Q: What does r2SCAN give for Y3Rh2In in P4/mmm?
A: The E_form is -0.81 eV per atom.